Calculated properties

Q: What does r²SCAN give for monoclinic Pb2CdTeO6 [C2/c]?
A: The total magnetic moment per atom is 0.00 Bohr magnetons per atom.